Computed values

Crystal	Case	Method	Remark	Result
amorphous In-Ga-O with In:Ga = 2:1	O atom (of a hydroxyl; neighbours Ga at 1.91 Å (which has 4 O), Ga at 1.95 Å (5 O); H at 1.016 Å; 1.02 Å from the defect) at interstitial H (charge +1; as a hydroxyl; nearest metals Ga at 2.3 Å, Ga at 2.5 Å, In at 2.7 Å, In at 3.1 Å and In at 3.3 Å)	r2SCAN with half a core hole	such values missed their lab check; a learned potential made the glass; includes a lasting rearrangement of the glass	shift of the onset of the O K-edge absorption (relative to the same atom without the defect) 1.48 eV; shift of the centroid of the O K-edge absorption (relative to the same atom without the defect) 1.83 eV
amorphous In-Zn-O with In:Zn = 1:2	O atom (neighbours Zn at 1.99 Å (which has 3 O), Zn at 2.01 Å (4 O), In at 2.14 Å (5 O), In at 2.19 Å (6 O); 3.48 Å from the defect) at an O vacancy (charge +2; the missing O was bonded to 2 In and 1 Zn; nearest metals In at 2.1 Å, Zn at 2.2 Å, In at 2.3 Å, Zn at 2.6 Å and Zn at 3.2 Å)	r2SCAN with half a core hole	such values missed their lab check; a learned potential made the glass	shift of the onset of the O K-edge absorption (relative to the same atom without the defect) -0.26 eV; shift of the centroid of the O K-edge absorption (relative to the same atom without the defect) -0.02 eV
amorphous In-Ga-Zn-O (In:Ga:Zn = 3:1:2)	O atom (neighbours Ga at 1.87 Å (which has 4 O), Zn at 2.19 Å (4 O), In at 2.31 Å (5 O), In at 2.35 Å (5 O); 2.79 Å from the defect) at an O vacancy (charge +2; the missing O was bonded to 3 In and 1 Zn; nearest metals In at 2.4 Å, In at 2.4 Å, In at 2.4 Å, Zn at 2.9 Å and In at 3.2 Å)	LAK with a full core hole on r2SCAN geometries	such values missed their lab check; a learned potential made the glass	shift of the onset of the O K-edge absorption (relative to the same atom without the defect) -0.29 eV; shift of the centroid of the O K-edge absorption (relative to the same atom without the defect) -0.28 eV
amorphous In-Ga-Zn oxide (In:Ga:Zn = 4:1:1)	O atom (neighbours Ga at 1.85 Å (which has 4 O), In at 2.06 Å (5 O), In at 2.14 Å (5 O); 2.33 Å from the defect) at an O vacancy (charge +2; the missing O was bonded to 2 In and 1 Ga; nearest metals In at 2.5 Å, Ga at 2.6 Å, In at 2.6 Å, In at 3.2 Å and In at 3.5 Å)	r2SCAN with a full core hole	such values missed their lab check; a learned potential made the glass	shift of the onset of the O K-edge absorption (relative to the same atom without the defect) 0.11 eV; shift of the centroid of the O K-edge absorption (relative to the same atom without the defect) -0.31 eV
amorphous In-Ga-Zn-O (In:Ga:Zn = 5:1:3)	O atom (neighbours Zn at 1.90 Å (which has 4 O), Zn at 2.01 Å (4 O), Zn at 2.03 Å (4 O), In at 2.29 Å (5 O); 3.36 Å from the defect) at an O vacancy (charge +2; the missing O was bonded to 2 In and 2 Zn; nearest metals In at 2.1 Å, Zn at 2.4 Å, In at 2.6 Å, Zn at 2.8 Å and Zn at 2.8 Å)	r2SCAN with half a core hole	such values missed their lab check; a learned potential made the glass; includes a lasting rearrangement of the glass	shift of the onset of the O K-edge absorption (relative to the same atom without the defect) -0.26 eV; shift of the centroid of the O K-edge absorption (relative to the same atom without the defect) 0.06 eV
amorphous Ga-Zn oxide (Ga:Zn = 1:5)	O atom (neighbours Zn at 1.90 Å (which has 3 O), Zn at 1.92 Å (3 O), Zn at 1.97 Å (4 O), Zn at 2.08 Å (4 O); 2.61 Å from the defect) at an O vacancy (charge +2; the missing O was bonded to 1 Ga and 3 Zn; nearest metals Zn at 2.3 Å, Zn at 2.4 Å, Ga at 2.7 Å, Zn at 2.7 Å and Zn at 3.2 Å)	LAK with a full core hole on r2SCAN geometries	such values missed their lab check; a learned potential made the glass	shift of the onset of the O K-edge absorption (relative to the same atom without the defect) 0.16 eV; shift of the centroid of the O K-edge absorption (relative to the same atom without the defect) -0.23 eV
low-density amorphous InGaZnO$_{4}$ (4.75 g/cm³)	O atom (neighbours Zn at 2.01 Å (which has 4 O), Ga at 2.02 Å (3 O), In at 2.21 Å (5 O), In at 2.21 Å (4 O); 2.51 Å from the defect) at an O vacancy (charge 0; the missing O was bonded to 2 In and 1 Ga; nearest metals Ga at 1.4 Å, In at 1.7 Å, In at 2.3 Å, Ga at 3.3 Å and Zn at 3.8 Å)	LAK with a full core hole on r2SCAN geometries	such values missed their lab check; a learned potential made the glass	shift of the onset of the O K-edge absorption (relative to the same atom without the defect) -0.78 eV; shift of the centroid of the O K-edge absorption (relative to the same atom without the defect) -0.31 eV
amorphous In-Ga-O with In:Ga = 1:2	O atom (neighbours Ga at 1.85 Å (which has 4 O), Ga at 1.93 Å (5 O), Ga at 1.93 Å (5 O); 3.09 Å from the defect) at an O vacancy (charge 0; the missing O was bonded to 3 Ga; nearest metals Ga at 1.6 Å, Ga at 1.7 Å, Ga at 2.3 Å, Ga at 2.9 Å and Ga at 3.1 Å)	r2SCAN with half a core hole	such values missed their lab check; a learned potential made the glass	shift of the onset of the O K-edge absorption (relative to the same atom without the defect) -0.63 eV; shift of the centroid of the O K-edge absorption (relative to the same atom without the defect) 0.10 eV
amorphous In-Ga-Zn-O (In:Ga:Zn = 1:2:1)	O atom (neighbours Ga at 1.94 Å (which has 5 O), Ga at 1.98 Å (5 O), Zn at 1.99 Å (4 O), Zn at 2.48 Å (4 O); 2.53 Å from the defect) at an O vacancy (charge 0; the missing O was bonded to 1 In and 2 Zn; nearest metals Zn at 1.6 Å, In at 1.6 Å, Zn at 1.9 Å, Ga at 3.4 Å and Ga at 3.6 Å)	LAK with a full core hole on r2SCAN geometries	such values missed their lab check; a learned potential made the glass	shift of the onset of the O K-edge absorption (relative to the same atom without the defect) -0.68 eV; shift of the centroid of the O K-edge absorption (relative to the same atom without the defect) -0.16 eV
amorphous Ga-Zn oxide (Ga:Zn = 1:2)	O atom (of a hydroxyl; neighbours Ga at 1.88 Å (which has 4 O), Zn at 1.98 Å (4 O); H at 1.037 Å; 1.04 Å from the defect) at interstitial H (charge +1; as a hydroxyl; nearest metals Ga at 2.3 Å, Zn at 2.4 Å, Ga at 2.4 Å, Ga at 2.6 Å and Zn at 2.7 Å)	r2SCAN with half a core hole	such values missed their lab check; a learned potential made the glass	shift of the onset of the O K-edge absorption (relative to the same atom without the defect) 1.72 eV; shift of the centroid of the O K-edge absorption (relative to the same atom without the defect) 1.29 eV
amorphous In-Ga-Zn oxide (In:Ga:Zn = 3:1:1)	O atom (neighbours Zn at 1.91 Å (which has 4 O), In at 2.04 Å (4 O), In at 2.11 Å (5 O); 2.33 Å from the defect) at an O vacancy (charge 0; the missing O was bonded to 2 In and 2 Zn; nearest metals Zn at 1.5 Å, In at 1.9 Å, In at 2.3 Å, Zn at 2.3 Å and Zn at 3.5 Å)	r2SCAN with half a core hole	such values missed their lab check; a learned potential made the glass; it may ionize in a larger cell	shift of the onset of the O K-edge absorption (relative to the same atom without the defect) -0.32 eV; shift of the centroid of the O K-edge absorption (relative to the same atom without the defect) -0.19 eV
amorphous Ga-Zn oxide (Ga:Zn = 5:1)	O atom (neighbours Ga at 1.84 Å (which has 4 O), Ga at 1.95 Å (4 O), Ga at 2.09 Å (4 O); 1.99 Å from the defect) at an O vacancy (charge +2; the missing O was bonded to 3 Ga; nearest metals Ga at 1.7 Å, Ga at 2.4 Å, Ga at 2.7 Å, Ga at 2.9 Å and Ga at 3.2 Å)	r2SCAN with half a core hole	such values missed their lab check; a learned potential made the glass	shift of the onset of the O K-edge absorption (relative to the same atom without the defect) -0.24 eV; shift of the centroid of the O K-edge absorption (relative to the same atom without the defect) -0.56 eV
amorphous In-Ga-Zn oxide (In:Ga:Zn = 2:3:1)	O atom (neighbours Ga at 1.80 Å (which has 5 O), In at 2.03 Å (6 O), In at 2.11 Å (6 O); 3.92 Å from the defect) at an O vacancy (charge 0; the missing O was bonded to 1 In, 1 Ga and 2 Zn; nearest metals Ga at 1.3 Å, Zn at 1.8 Å, Zn at 1.9 Å, In at 2.4 Å and In at 3.3 Å)	LAK with a full core hole on r2SCAN geometries	such values missed their lab check; a learned potential made the glass	shift of the onset of the O K-edge absorption (relative to the same atom without the defect) -0.27 eV; shift of the centroid of the O K-edge absorption (relative to the same atom without the defect) -0.34 eV
amorphous In-Ga-Zn-O (In:Ga:Zn = 1:3:6)	O atom (neighbours Zn at 1.91 Å (which has 4 O), In at 2.09 Å (5 O), In at 2.10 Å (5 O); 1.72 Å from the defect) at an O vacancy (charge +2; the missing O was bonded to 3 In and 1 Zn; nearest metals Zn at 2.4 Å, In at 2.4 Å, In at 2.5 Å, In at 2.7 Å and In at 2.9 Å)	r2SCAN with half a core hole	such values missed their lab check; a learned potential made the glass; includes a lasting rearrangement of the glass	shift of the onset of the O K-edge absorption (relative to the same atom without the defect) -0.68 eV; shift of the centroid of the O K-edge absorption (relative to the same atom without the defect) 0.34 eV
amorphous In-Ga-Zn-O (In:Ga:Zn = 3:2:1)	O atom (neighbours Ga at 1.92 Å (which has 4 O), Ga at 1.96 Å (4 O), Ga at 1.97 Å (4 O), In at 2.45 Å (6 O); 2.22 Å from the defect) at an O vacancy (charge +2; the missing O was bonded to 1 In and 2 Ga; nearest metals Ga at 1.9 Å, Ga at 2.1 Å, In at 2.1 Å, In at 3.3 Å and Ga at 3.5 Å)	r2SCAN with a full core hole	such values missed their lab check; a learned potential made the glass; includes a lasting rearrangement of the glass	shift of the onset of the O K-edge absorption (relative to the same atom without the defect) 0.46 eV; shift of the centroid of the O K-edge absorption (relative to the same atom without the defect) -0.02 eV
amorphous In-Zn oxide (In:Zn = 1:5)	O atom (neighbours Zn at 1.96 Å (which has 4 O), Zn at 2.01 Å (4 O), Zn at 2.04 Å (4 O), In at 2.17 Å (3 O); 2.91 Å from the defect) at an O vacancy (charge 0; the missing O was bonded to 2 In and 2 Zn; nearest metals In at 1.7 Å, Zn at 1.9 Å, Zn at 2.1 Å, In at 2.9 Å and Zn at 3.2 Å)	r2SCAN with a full core hole	such values missed their lab check; a learned potential made the glass; it may ionize in a larger cell	shift of the onset of the O K-edge absorption (relative to the same atom without the defect) -0.17 eV; shift of the centroid of the O K-edge absorption (relative to the same atom without the defect) 0.13 eV
amorphous In-Zn-O with In:Zn = 5:1	O atom (of a hydroxyl; neighbours In at 2.18 Å (which has 6 O), In at 2.19 Å (5 O), In at 2.32 Å (6 O); H at 0.983 Å; 0.98 Å from the defect) at interstitial H (charge +1; as a hydroxyl; nearest metals Zn at 2.3 Å, In at 2.4 Å, In at 2.4 Å, In at 2.6 Å and In at 3.7 Å)	r2SCAN with half a core hole	such values missed their lab check; a learned potential made the glass	shift of the onset of the O K-edge absorption (relative to the same atom without the defect) 2.47 eV; shift of the centroid of the O K-edge absorption (relative to the same atom without the defect) 1.73 eV
amorphous In-Ga oxide (In:Ga = 1:1)	O atom (neighbours Ga at 1.92 Å (which has 4 O), In at 2.15 Å (5 O), In at 2.25 Å (6 O), In at 2.34 Å (6 O); 3.96 Å from the defect) at an O vacancy (charge +2; the missing O was bonded to 1 In and 2 Ga; nearest metals Ga at 2.1 Å, In at 2.3 Å, Ga at 2.4 Å, Ga at 3.0 Å and In at 3.5 Å)	r2SCAN with half a core hole	such values missed their lab check; a learned potential made the glass	shift of the onset of the O K-edge absorption (relative to the same atom without the defect) 0.50 eV; shift of the centroid of the O K-edge absorption (relative to the same atom without the defect) -0.16 eV
amorphous In-Ga-Zn-O (In:Ga:Zn = 2:1:3)	O atom (neighbours Zn at 1.93 Å (which has 4 O), Zn at 2.01 Å (3 O), Ga at 2.02 Å (4 O), Zn at 2.02 Å (4 O); 2.64 Å from the defect) at an O vacancy (charge 0; the missing O was bonded to 2 In, 1 Ga and 1 Zn; nearest metals In at 1.7 Å, Zn at 1.9 Å, Ga at 2.1 Å, In at 2.7 Å and Zn at 3.7 Å)	LAK with a full core hole on r2SCAN geometries	such values missed their lab check; a learned potential made the glass	shift of the onset of the O K-edge absorption (relative to the same atom without the defect) -0.52 eV; shift of the centroid of the O K-edge absorption (relative to the same atom without the defect) 0.02 eV
amorphous Ga-Zn-O with Ga:Zn = 2:1	O atom (of those within 4 Å) whose 1s level changes most at an O vacancy (charge +2)	r2SCAN with a full core hole	such values missed their lab check; a learned potential made the glass; some sites include a lasting rearrangement of the glass	shift of the onset of the O K-edge absorption (relative to the same atom without the defect, mean over 34 sites) 0.01 eV; shift of the onset of the O K-edge absorption (relative to the same atom without the defect, lowest of 34 sites) -1.34 eV; shift of the onset of the O K-edge absorption (relative to the same atom without the defect, highest of 34 sites) 0.67 eV; scatter (1σ) of the shift of the onset of the O K-edge absorption (over 34 sites) 0.44 eV; shift of the onset of the O K-edge absorption (relative to the same atom without the defect, mean over the 14 sites where it's bonded to 2 Ga and 1 Zn) -0.02 eV; shift of the onset of the O K-edge absorption (relative to the same atom without the defect, mean over the 3 sites where it's bonded to 2 Ga and 2 Zn) 0.41 eV
Ga$_{2}$O$_{3}$ in the amorphous state	O atom (neighbours Ga at 1.83 Å (which has 4 O), Ga at 1.85 Å (4 O), Ga at 1.86 Å (5 O); 2.79 Å from the defect) at an O vacancy (charge +2; the missing O was bonded to 2 Ga; nearest metals Ga at 2.5 Å, Ga at 2.9 Å, Ga at 3.2 Å, Ga at 3.4 Å and Ga at 3.6 Å)	r2SCAN with half a core hole	such values missed their lab check; a learned potential made the glass; includes a lasting rearrangement of the glass	shift of the onset of the O K-edge absorption (relative to the same atom without the defect) 0.26 eV; shift of the centroid of the O K-edge absorption (relative to the same atom without the defect) -0.21 eV
amorphous In-Ga-Zn oxide (In:Ga:Zn = 1:3:2)	O atom (neighbours Ga at 1.85 Å (which has 4 O), Zn at 2.07 Å (5 O), In at 2.09 Å (5 O); 2.43 Å from the defect) at an O vacancy (charge +2; the missing O was bonded to 1 In and 2 Ga; nearest metals Ga at 2.4 Å, In at 2.5 Å, Ga at 2.5 Å, Zn at 2.9 Å and Zn at 3.3 Å)	r2SCAN with half a core hole	such values missed their lab check; a learned potential made the glass	shift of the onset of the O K-edge absorption (relative to the same atom without the defect) -0.99 eV; shift of the centroid of the O K-edge absorption (relative to the same atom without the defect) -0.16 eV
amorphous In-Ga-Zn-O (In:Ga:Zn = 1:4:1)	O atom (neighbours Ga at 1.84 Å (which has 4 O), Ga at 1.87 Å (4 O), Ga at 1.88 Å (4 O); 2.55 Å from the defect) at an O vacancy (charge 0; the missing O was bonded to 3 Ga; nearest metals Ga at 1.4 Å, Ga at 1.7 Å, Ga at 2.4 Å, Ga at 3.5 Å and In at 3.6 Å)	LAK with a full core hole on r2SCAN geometries	such values missed their lab check; a learned potential made the glass	shift of the onset of the O K-edge absorption (relative to the same atom without the defect) -0.40 eV; shift of the centroid of the O K-edge absorption (relative to the same atom without the defect) -0.34 eV
amorphous In-Ga-Zn-O (In:Ga:Zn = 1:1:2)	O atom (neighbours Zn at 1.87 Å (which has 3 O), Zn at 1.96 Å (4 O), Zn at 1.97 Å (5 O), In at 2.26 Å (5 O); 2.96 Å from the defect) at an O vacancy (charge +2; the missing O was bonded to 1 Ga and 2 Zn; nearest metals Zn at 2.4 Å, Zn at 2.5 Å, Ga at 3.0 Å, Zn at 3.1 Å and Ga at 3.3 Å)	r2SCAN with a full core hole	such values missed their lab check; a learned potential made the glass	shift of the onset of the O K-edge absorption (relative to the same atom without the defect) -0.51 eV; shift of the centroid of the O K-edge absorption (relative to the same atom without the defect) 0.13 eV